Simulation summary

| Crystal | Space group | Case | Method | Remark | Result |
|---|---|---|---|---|---|
| AlSe | P63/mmc | electrons | HSE06+SOC | - | Seebeck coefficient at room temperature and a carrier concentration of 1e+18 cm⁻³ -510 μV K⁻¹; Seebeck coefficient at room temperature and a carrier concentration of 1e+19 cm⁻³ -313 μV K⁻¹; Seebeck coefficient at room temperature and a carrier concentration of 1e+20 cm⁻³ -138 μV K⁻¹; Seebeck coefficient at room temperature and a carrier concentration of 1e+21 cm⁻³ -38 μV K⁻¹ |
| ordered Hg0.5Zn0.5Se | Cm | electron carriers | r2SCAN+SOC | The undoped crystal's own electrons and holes change the coefficient by 10 μV/K or more up to 10¹⁸ per cm³ at 900 K, and the second set's often at heavier doping and lower temperature too. Those values hang on the gap, and on giving electrons and holes the same relaxation time. r2SCAN usually makes a gap too narrow. HSE06 gives these bands a gap of 0.84 eV | Seebeck coefficient at 600 K and a carrier concentration of 1e+18 cm⁻³ -214 μV K⁻¹; Seebeck coefficient at 600 K and a carrier concentration of 1e+19 cm⁻³ -90 μV K⁻¹ |
| silver indium fluoride AgInF4 | P2_1/c | p-type carriers | HSE06+SOC | - | Seebeck coefficient at 600 K and a carrier concentration of 1e+18 cm⁻³ 771 μV K⁻¹; Seebeck coefficient at 600 K and a carrier concentration of 1e+19 cm⁻³ 572 μV K⁻¹; Seebeck coefficient at 600 K and a carrier concentration of 1e+20 cm⁻³ 374 μV K⁻¹; Seebeck coefficient at 600 K and a carrier concentration of 1e+21 cm⁻³ 178 μV K⁻¹ |
| MgZnNI | Pnma | at 300 K | DFT-r2SCAN | - | lattice contribution to the thermal conductivity along a within one grain of size 100 nm 2.3 W m⁻¹ K⁻¹; κ_L ∥ b (within one 100 nm grain) 2.4 W m⁻¹ K⁻¹; intragranular κ_lat along the c axis (grain size 100 nm) 1.6 W m⁻¹ K⁻¹ |
| chalcopyrite silver aluminium sulfide | - | at a temperature of 300 K | DFT-r2SCAN | - | cubic anharmonic force as a percentage of the harmonic force at classical thermal displacements 21; Γ_4ph as a percentage of Γ_total for heat-carrying phonons 31; 100 × κ_C/(κ_P + κ_C) 14 |
| titanium(IV) carbonate | P2_1/c | p-type carriers | r2SCAN+SOC | - | Seebeck coefficient at 600 K and a carrier concentration of 1e+18 cm⁻³ 787 μV K⁻¹; Seebeck coefficient at 600 K and a carrier concentration of 1e+19 cm⁻³ 589 μV K⁻¹; Seebeck coefficient at 600 K and a carrier concentration of 1e+20 cm⁻³ 393 μV K⁻¹; Seebeck coefficient at 600 K and a carrier concentration of 1e+21 cm⁻³ 209 μV K⁻¹ |
| intermetallic SrCaSn | Pnma | - | HSE06+SOC | - | intrinsic Seebeck coefficient along the c axis at room temperature -512 μV K⁻¹; intrinsic Seebeck coefficient along the c axis at 600 K -451 μV K⁻¹; intrinsic Seebeck coefficient along the c axis at 900 K -413 μV K⁻¹ |
| calcium aluminum nitride Ca3Al3N5 | P-1 | at a temperature of 300 K | DFT-r2SCAN | - | phonon frequency at which cumulative κ_lat reaches 50% of the total 73 cm-1; phonon frequency at which cumulative κ_lat reaches 90% of the total 321 cm-1 |